optB86b-vdW predicts that hexagonal Au3Pd(10-10) surface (#194) (9.8-Å-thick slab) has a calculated band gap of 0.00 eV.